According to r2SCAN+rVV10 on rescaled r2SCAN geometries, the bound vacancy–carbon pair in titanium (P6₃/mmc) (C coordinated by 6 Ti) (remark: not checked against measurements; a site further from the vacancy may bind it more) has a vacancy trapping energy of interstitial carbon neglecting zero-point energy (positive when trapping is favorable) of -0.02 eV and a zero-point-corrected vacancy binding energy E_bind of interstitial C (ZPE from r2SCAN, positive when binding is favorable) of -0.02 eV.